1. W(110) (clean surface), ordered monolayer of the phosphonic acid C12H24F3O3P (R-PO(OH)2 → RPO3H* + ½ H2, R = 12,12,12-trifluorododecyl), 3.54 molecules/nm², 1 per cell: rev-vdW-DF2 tail gauche bond count 0 per cell, average number of molecule–surface bonds 2 per molecule, average O(molecule)–W(surface) bond distance 2.15 Å
2. bare TiN(100), ordered monolayer of the thiol C11H24OS (R-SH → RS* + ½ H2, R = 11-hydroxyundecyl), 3.74 molecules per nm², 1 per cell: rev-vdW-DF2 tail gauche bond count 0 per cell, average number of molecule–surface bonds 2 per molecule, average S(molecule)–Ti(surface) bond distance 2.63 Å
3. bare monoclinic HfO2(-111), ordered monolayer of the amine C12H27N (R-NH2 → RNH2*, R = dodecyl), 4.58 molecules per nm², 2 per cell: rev-vdW-DF2 tail gauche bond count 0 per cell, average number of molecule–surface bonds 1 per molecule, average N(molecule)–Hf(surface) bond distance 2.42 Å
4. Au(111) (clean surface), ordered monolayer of the thiol C10H5F17S (R-SH → RS* + ½ H2, R = 1H,1H,2H,2H-perfluorodecyl), 3.43 molecules/nm², 1 per cell: rev-vdW-DF2 (remark: without the metal adatoms that real thiolates bind; without the herringbone reconstruction) tail gauche bond count 0 per cell, average number of molecule–surface bonds 2 per molecule, average S(molecule)–Au(surface) bond distance 2.48 Å
5. bare Mo(110), ordered monolayer of the thiol C11H24OS (R-SH → RS* + ½ H2, R = 11-hydroxyundecyl), 4.09 molecules per nm², 2 per cell: rev-vdW-DF2 tail gauche bond count 0 per cell, average number of molecule–surface bonds 3.5 per molecule, average S(molecule)–Mo(surface) bond distance 2.52 Å
6. bare α-Al2O3(0001), ordered monolayer of the sulfonic acid C18H38O3S (R-SO3H → RSO3* + H*, R = octadecyl, H* on a surface anion), 3.41 molecules per nm², 2 per cell: rev-vdW-DF2 tail gauche bond count 0 per cell, average number of molecule–surface bonds 1.5 per molecule, average O(molecule)–Al(surface) bond distance 1.84 Å
7. bare monoclinic WO3(001), ordered monolayer of the thiol C10H5F17S (R-SH → RS* + H*, R = 1H,1H,2H,2H-perfluorodecyl, H* on a surface anion), 3.69 molecules per nm², 2 per cell: rev-vdW-DF2 (remark: protons moved, so the layer isn't quite the equation's product) tail gauche bond count 0 per cell, average number of molecule–surface bonds 1 per molecule, average S(molecule)–W(surface) bond distance 2.83 Å
8. adsorbate-free AlN(10-10), ordered monolayer of the thiol C8H18S (R-SH → RS* + H*, R = octyl, H* on a surface anion), 3.24 molecules/nm², 1 per cell: rev-vdW-DF2 tail gauche bond count 0 per cell, average number of molecule–surface bonds 2 per molecule, average S(molecule)–Al(surface) bond distance 2.47 Å
9. Cu(111) (clean surface), ordered monolayer of the alcohol C8H18O (R-OH → RO* + ½ H2, R = octyl), 5.21 molecules/nm², 2 per cell: rev-vdW-DF2 tail gauche bond count 0 per cell, average number of molecule–surface bonds 3 per molecule, average O(molecule)–Cu(surface) bond distance 2.07 Å
10. Ru(0001) (clean surface), ordered monolayer of the thiol C11H22S (R-SH → RS* + ½ H2, R = undec-10-enyl), 4.54 molecules/nm², 2 per cell: rev-vdW-DF2 tail gauche bond count 0 per cell, average number of molecule–surface bonds 3 per molecule, average S(molecule)–Ru(surface) bond distance 2.44 Å
11. adsorbate-free Cu2O(111), ordered monolayer of the thiol C11H22S (R-SH → RS* + H*, R = undec-10-enyl, H* on a surface anion), 3.23 molecules/nm², 1 per cell: rev-vdW-DF2 (remark: a non-stoichiometric surface may be more stable; includes a rearrangement of the surface) tail gauche bond count 0 per cell, average number of molecule–surface bonds 2 per molecule, average S(molecule)–Cu(surface) bond distance 2.19 Å
12. bare anatase TiO2(101), ordered monolayer of the thiol C12H26S (R-SH → RS* + H*, R = dodecyl, H* on a surface anion), 2.58 molecules per nm², 1 per cell: rev-vdW-DF2 (remark: protons moved, so the layer isn't quite the equation's product) tail gauche bond count 0 per cell, average number of molecule–surface bonds 1 per molecule, adsorbate sulfur to surface titanium bond length 2.70 Å
13. Rh(111) (clean surface), ordered monolayer of the thiol C12H26S (R-SH → RS* + ½ H2, R = dodecyl), 4.02 molecules/nm², 1 per cell: rev-vdW-DF2 tail gauche bond count 0 per cell, average number of molecule–surface bonds 3 per molecule, average S(molecule)–Rh(surface) bond distance 2.50 Å
14. Pt(111) (clean surface), ordered monolayer of the thiol C12H26S (R-SH → RS* + ½ H2, R = dodecyl), 3.75 molecules/nm², 1 per cell: rev-vdW-DF2 tail gauche bond count 0 per cell, average number of molecule–surface bonds 3 per molecule, average S(molecule)–Pt(surface) bond distance 2.51 Å
15. bare monoclinic ZrO2(-111), ordered monolayer of the phosphonic acid C11H25O3P (R-PO(OH)2 → RPO3H* + H*, R = undecyl, H* on a surface anion), 4.51 molecules per nm², 2 per cell: rev-vdW-DF2 (remark: a proton has passed between the heads, so the equation gives their average form) tail gauche bond count 1 per cell, average number of molecule–surface bonds 1.5 per molecule, average O(molecule)–Zr(surface) bond distance 2.20 Å
16. Ta(110) (clean surface), ordered monolayer of the thiol C12H26S (R-SH → RS* + ½ H2, R = dodecyl), 3.72 molecules/nm², 2 per cell: rev-vdW-DF2 tail gauche bond count 0 per cell, average number of molecule–surface bonds 4 per molecule, average S(molecule)–Ta(surface) bond distance 2.59 Å
17. Ag(111) (clean surface), ordered monolayer of the phosphonic acid C10H6F17O3P (R-PO(OH)2 → RPO3H* + ½ H2, R = 1H,1H,2H,2H-perfluorodecyl), 2.32 molecules/nm², 1 per cell: rev-vdW-DF2 tail gauche bond count 0 per cell, average number of molecule–surface bonds 3 per molecule, average O(molecule)–Ag(surface) bond distance 2.40 Å
18. Co(0001) (clean surface), ordered monolayer of the phosphonic acid C8H19O3P (R-PO(OH)2 → RPO3H* + ½ H2, R = octyl), 3.17 molecules/nm², 1 per cell: rev-vdW-DF2 tail gauche bond count 0 per cell, average number of molecule–surface bonds 2 per molecule, average O(molecule)–Co(surface) bond distance 2.00 Å
19. Si(100)-(2×1):H with one H per dimer Si, ordered monolayer of the alkene C13H26 (Si-H* + R-CH=CH2 → Si-CH2CH2R*, R = undecyl), 3.38 molecules/nm², 2 per cell: rev-vdW-DF2 tail gauche bond count 0 per cell, average number of molecule–surface bonds 1 per molecule, average C(molecule)–Si(surface) bond distance 1.92 Å